DFT results

Formula & System & Functional & Remark & Result \\
\hline
amorphous InGaZnO4 & O atom (bonded to 1 In, 1 Ga and 1 Zn; 2.93 Å from the defect) at an O vacancy (charge +2; the missing O was bonded to 2 In, 1 Ga and 1 Zn; nearest metals Zn at 2.5 Å, In at 2.5 Å, Ga at 2.7 Å, In at 2.8 Å and Zn at 3.1 Å) & HSE06 on r2SCAN geometries & such values missed their lab check; a learned potential made the glass & oxygen-17 quadrupolar coupling C_Q 6.11 MHz \\
amorphous In-Ga-Zn oxide (In:Ga:Zn = 5:1:6) & O atom (bonded to 4 Zn; 3.18 Å from the defect) at an O vacancy (charge 0; the missing O was bonded to 2 In and 2 Zn; nearest metals Zn at 1.7 Å, In at 1.8 Å, In at 2.0 Å, Zn at 2.4 Å and Zn at 3.1 Å) & HSE06 on r2SCAN geometries & such values missed their lab check; a learned potential made the glass & oxygen-17 quadrupolar coupling C_Q -2.11 MHz \\
gallium zinc oxide (amorphous, 5 Ga per 1 Zn) & O atom (bonded to 3 Ga at 1.90 to 1.98 Å), no defects, quench #2 & r2SCAN with semicore states & such values missed their lab check; a learned potential made the glass & oxygen-17 quadrupolar coupling C_Q 5.88 MHz \\
amorphous In-Ga-Zn oxide (In:Ga:Zn = 1:1:2) & O atom (bonded to 2 In and 2 Zn; 3.03 Å from the defect) at interstitial H (charge +1; as a hydroxyl; nearest metals Ga at 2.4 Å, Zn at 2.5 Å, Zn at 2.6 Å, Zn at 2.8 Å and Ga at 2.9 Å) & DFT (r2SCAN) & such values missed their lab check; a learned potential made the glass & oxygen-17 quadrupolar coupling C_Q -2.42 MHz; electric field gradient asymmetry parameter 0.74 \\
indium gallium oxide (amorphous, 1 In per 2 Ga) & O atom (bonded to 1 In and 2 Ga at 1.87 to 2.10 Å), no defects, quench #2 & LAK on r2SCAN geometries & such values missed their lab check; a learned potential made the glass & oxygen-17 quadrupolar coupling C_Q 4.81 MHz \\
amorphous multicomponent oxide with In, Ga and Zn cations in a mole ratio of 3:1:1 & O atom (bonded to 2 In and 1 Ga; 2.37 Å from the defect) at interstitial H (charge -1; as H on metal; nearest metals In at 1.8 Å, Ga at 1.8 Å, In at 3.1 Å, Ga at 3.1 Å and In at 3.4 Å) & LAK on r2SCAN geometries & such values missed their lab check; a learned potential made the glass; usually not the lowest form at this charge & oxygen-17 quadrupolar coupling C_Q 5.17 MHz \\
amorphous In-Ga oxide (In:Ga = 3:1) & O atom (bonded to 2 In and 2 Ga; 3.43 Å from the defect) at interstitial H (charge -1; as a hydroxyl; nearest metals In at 2.6 Å, In at 2.7 Å, In at 2.8 Å, In at 2.9 Å and In at 3.1 Å) & DFT (r2SCAN) & such values missed their lab check; a learned potential made the glass; it may ionize in a larger cell; metals trap two of the electrons, and in HSE06 such forms are almost never as stable as charge +1 & oxygen-17 quadrupolar coupling C_Q 2.96 MHz; electric field gradient asymmetry parameter 0.77 \\
amorphous multicomponent oxide with In, Ga and Zn cations in a mole ratio of 1:3:2 & O atom (bonded to 2 Ga and 1 Zn; 3.95 Å from the defect) at an O vacancy holding one H (charge -1; as H on metal; the missing O was bonded to 3 Ga; nearest metals Ga at 1.4 Å, In at 2.1 Å, Zn at 2.4 Å, Ga at 3.3 Å and Ga at 3.4 Å) & HSE06 on r2SCAN geometries & such values missed their lab check; a learned potential made the glass; metals trap two of the electrons, and in HSE06 such forms are almost never as stable as charge +1 & oxygen-17 quadrupolar coupling C_Q 4.97 MHz \\
amorphous In-Ga-Zn oxide (In:Ga:Zn = 3:1:2) & O atom (bonded to 3 In and 1 Zn at 1.95 to 2.36 Å), defect-free, quenched sample 4 & LAK on r2SCAN geometries & such values missed their lab check; a learned potential made the glass & oxygen-17 quadrupolar coupling C_Q 3.15 MHz \\
indium gallium oxide (amorphous, 2 In per 1 Ga) & O atom (bonded to 4 In; 3.52 Å from the defect) at an O vacancy (charge +2; the missing O was bonded to 3 In and 1 Ga; nearest metals Ga at 2.1 Å, In at 2.2 Å, In at 2.6 Å, In at 2.6 Å and Ga at 3.3 Å) & HSE06 on r2SCAN geometries & such values missed their lab check; a learned potential made the glass & oxygen-17 quadrupolar coupling C_Q 3.01 MHz \\
amorphous multicomponent oxide with In, Ga and Zn cations in a mole ratio of 10:1:1 & O atom (bonded to 3 In; 3.42 Å from the defect) at interstitial H (charge +1; as a hydroxyl; nearest metals Ga at 2.4 Å, In at 2.6 Å, In at 2.9 Å, In at 3.1 Å and In at 3.3 Å) & LAK on r2SCAN geometries & such values missed their lab check; a learned potential made the glass; includes a lasting rearrangement of the glass & oxygen-17 quadrupolar coupling C_Q 2.08 MHz \\
amorphous multicomponent oxide with In, Ga and Zn cations in a mole ratio of 2:1:2 & O atom (neighbours Ga at 1.80 Å (which has 4 O), Ga at 1.89 Å (3 O), Zn at 1.95 Å (5 O); 3.0 Å from the defect) at an O vacancy holding one H (charge -1; as H on metal; the missing O was bonded to 1 In, 1 Ga and 2 Zn; nearest metals Ga at 1.5 Å, In at 1.9 Å, Zn at 2.2 Å, In at 3.0 Å and In at 3.6 Å) & LAK on r2SCAN geometries & such values missed their lab check; a learned potential made the glass; metals trap two of the electrons, and in HSE06 such forms are almost never as stable as charge +1 & oxygen-17 quadrupolar coupling C_Q 4.65 MHz; electric field gradient asymmetry parameter 0.42 \\
amorphous multicomponent oxide with In, Ga and Zn cations in a mole ratio of 5:1:3 & O atom (bonded to 1 In and 2 Ga; 3.90 Å from the defect) at interstitial H (charge +1; as a hydroxyl; nearest metals Zn at 2.4 Å, In at 2.7 Å, Ga at 2.8 Å, In at 2.8 Å and Zn at 3.0 Å) & DFT (r2SCAN) & such values missed their lab check; a learned potential made the glass & oxygen-17 quadrupolar coupling C_Q 5.59 MHz; electric field gradient asymmetry parameter 0.48 \\
amorphous Ga-Zn oxide (Ga:Zn = 2:1) & O atom (bonded to 2 Ga and 1 Zn; 3.20 Å from the defect) at an O vacancy holding two H (charge +2; as one H on metal and a hydroxyl; the missing O was bonded to 3 Ga; nearest metals Ga at 1.6 Å, Ga at 2.0 Å, Ga at 2.7 Å, Ga at 3.4 Å and Ga at 3.4 Å) & LAK on r2SCAN geometries & such values missed their lab check; a learned potential made the glass; includes a lasting rearrangement of the glass & oxygen-17 quadrupolar coupling C_Q 5.21 MHz \\
amorphous multicomponent oxide with In, Ga and Zn cations in a mole ratio of 2:2:1 & O atom (bonded to 1 In, 1 Ga and 2 Zn at 1.85 to 2.63 Å), no defects, quench #4 & DFT (r2SCAN) & such values missed their lab check; a learned potential made the glass & oxygen-17 quadrupolar coupling C_Q -3.58 MHz; electric field gradient asymmetry parameter 0.80 \\
indium zinc oxide (amorphous, 1 In per 2 Zn) & O atom (bonded to 1 In and 3 Zn at 1.94 to 2.32 Å), no defects, quench #2 & LAK on r2SCAN geometries & such values missed their lab check; a learned potential made the glass & oxygen-17 quadrupolar coupling C_Q -1.22 MHz \\
amorphous In-Ga-Zn oxide (In:Ga:Zn = 4:2:3) & O atom (bonded to 3 In and 1 Zn; 3.36 Å from the defect) at interstitial H (charge +1; as a hydroxyl; nearest metals In at 2.6 Å, In at 2.6 Å, In at 2.7 Å, Ga at 2.8 Å and In at 3.0 Å) & DFT (r2SCAN) & such values missed their lab check; a learned potential made the glass & oxygen-17 quadrupolar coupling C_Q -2.47 MHz; electric field gradient asymmetry parameter 0.57 \\
amorphous In-Ga oxide (In:Ga = 1:1) & O atom (bonded to 2 In and 1 Ga; 2.85 Å from the defect) at an O vacancy holding one H (charge -1; as H on metal; the missing O was bonded to 1 In and 2 Ga; nearest metals Ga at 1.9 Å, Ga at 2.0 Å, In at 2.2 Å, In at 3.1 Å and Ga at 3.2 Å) & LAK on r2SCAN geometries & such values missed their lab check; a learned potential made the glass; it may ionize in a larger cell; metals trap two of the electrons, and in HSE06 such forms are almost never as stable as charge +1 & oxygen-17 quadrupolar coupling C_Q 4.51 MHz \\
indium gallium oxide (amorphous, 1 In per 5 Ga) & O atom (bonded to 2 In and 1 Ga; 2.46 Å from the defect) at interstitial H (charge +1; as a hydroxyl; nearest metals Ga at 2.3 Å, Ga at 2.4 Å, Ga at 2.5 Å, In at 3.1 Å and In at 3.2 Å) & LAK on r2SCAN geometries & such values missed their lab check; a learned potential made the glass & oxygen-17 quadrupolar coupling C_Q 4.66 MHz \\
indium zinc oxide (amorphous, 1 In per 3 Zn) & O atom (bonded to 2 In and 2 Zn; 3.88 Å from the defect) at interstitial H (charge -1; as a hydroxyl; nearest metals Zn at 2.2 Å, Zn at 2.3 Å, In at 2.5 Å, In at 2.6 Å and In at 2.6 Å) & DFT (r2SCAN) & such values missed their lab check; a learned potential made the glass; it may ionize in a larger cell; metals trap two of the electrons, and in HSE06 such forms are almost never as stable as charge +1; includes a lasting rearrangement of the glass & oxygen-17 quadrupolar coupling C_Q 1.87 MHz; electric field gradient asymmetry parameter 0.46 \\